RPBE on r2SCAN geometries gives dissolved Rh in Ti5Si3 (P63/mcm) (rich limits set by the pure elements or spontaneous vacancies, ignoring other compounds) (remark: not checked against measurements; this route is in doubt) an equilibrium activation energy for diffusion by the interstitial mechanism, relative to its most stable site (Ti-rich limit) of 1.76 eV and an equilibrium activation energy for diffusion by the interstitial mechanism, relative to its most stable site (Si-rich limit) of 2.06 eV. r2SCAN predicts that dissolved Ir in MoP (P-6m2) (rich limits set by the pure elements or spontaneous vacancies, ignoring other compounds) (remark: not checked against measurements) has an equilibrium activation energy for diffusion by the interstitial mechanism, relative to its most stable site (Mo-rich limit) of 5.88 eV and an equilibrium activation energy for diffusion by the interstitial mechanism, relative to its most stable site (P-rich limit) of 7.29 eV. PBEsol on r2SCAN geometries gives cadmium impurity atoms dissolved in niobium disilicide (NbSi<sub>2</sub>) (P6<sub>2</sub>22) (rich limits from the elemental reference phases or the onset of spontaneous vacancy formation, neglecting secondary compound phases) (remark: not checked against measurements) an equilibrium activation energy for diffusion by the interstitial mechanism, relative to its most stable site (Nb-rich limit) of 5.18 eV and an equilibrium activation energy for diffusion by the interstitial mechanism, relative to its most stable site (Si-rich limit) of 4.19 eV. r2SCAN predicts that nickel impurity atoms dissolved in rhodium silicide (RhSi) (Pnma) (rich limits from the elemental reference phases or the onset of spontaneous vacancy formation, neglecting secondary compound phases) (remark: not checked against measurements) has an equilibrium activation energy for diffusion by the interstitial mechanism, relative to its most stable site (Rh-rich limit) of 2.17 eV and an equilibrium activation energy for diffusion by the interstitial mechanism, relative to its most stable site (Si-rich limit) of 3.86 eV. RPBE on r2SCAN geometries gives dissolved Ge in Ni3Si (Pm-3m) (rich limits set by the pure elements or spontaneous vacancies, ignoring other compounds) (remark: not checked against measurements) an equilibrium activation energy for diffusion by the interstitial mechanism, relative to its most stable site (Ni-rich limit) of 5.01 eV and an equilibrium activation energy for diffusion by the interstitial mechanism, relative to its most stable site (Si-rich limit) of 3.90 eV. r2SCAN gives dissolved Mo in TaN (P-62m) (rich limits set by the pure elements or spontaneous vacancies, ignoring other compounds) (remark: not checked against measurements; may not be converged with the cell's size; this route is in doubt) an equilibrium activation energy for diffusion by the interstitial mechanism, relative to its most stable site (Ta-rich limit) of 9.82 eV and an equilibrium activation energy for diffusion by the interstitial mechanism, relative to its most stable site (N-rich limit) of 12.52 eV. optB86b-vdW on r2SCAN geometries predicts that magnesium impurity atoms dissolved in iridium monosilicide (IrSi) (Pnma) (rich limits from the elemental reference phases or the onset of spontaneous vacancy formation, neglecting secondary compound phases) (remark: not checked against measurements) has an equilibrium activation energy for diffusion by the interstitial mechanism, relative to its most stable site (Ir-rich limit) of 2.49 eV and an equilibrium activation energy for diffusion by the interstitial mechanism, relative to its most stable site (Si-rich limit) of 3.39 eV. RPBE on r2SCAN geometries gives iridium impurity atoms dissolved in niobium (Nb) (Im-3m) (remark: the same calculation in r2SCAN missed its lab check) a Q<sub>int</sub> (equilibrium, from the most stable site) of 3.70 eV.